Calculated properties

According to HSE12, LaAg2Sn2(100) in I4/mmm (4.5 Å thin film) (remark: doubtful: it includes the strain energy of another functional's geometry) has a surface energy of 0.97 J/m2.

According to r2SCAN, a neutral N-site vacancy (V_N) in Ca2NBr in R-3m (pure-element reservoirs, 28-atom supercell) has a formation energy of 4.29 eV.

According to HISS, a (110)-oriented film of MoNi2Zn (≈7-Å-thick layer) has a work function of 4.36 eV.

According to TPSS, Ge2Bi2S5 in P-3m1 (remark: doubtful: it includes the strain energy of another functional's geometry) has a formation energy of -0.31 eV/atom.

At the r2SCAN level, a 2D sheet of Bi2Sb2Te3Se3 (remark: doubtful) shows an ionization energy of 5.43 eV.

According to HSE06, Cs4FeO3 in P-1 has a calculated widest gap near the Fermi level of 2.007 eV, a calculated gap between filled and empty levels of 2.007 eV and a largest spin moment on one atom of 3.556 μB.

At the BEEF-vdW level, BaMg2Ag4Zn in R-3m shows a density of states within about 0.2 eV of the Fermi level of 0.444 states/eV per atom.

At the GAM level, the (0001) surface of CrPd3Cu3 in P63/m (11.0 Å film) (remark: not the ground state) shows a density of states within about 0.2 eV of the Fermi level of 0.678 states/eV per atom, a spin polarisation near the Fermi level of 55.17 % and a largest spin moment on one atom of 3.689 μB.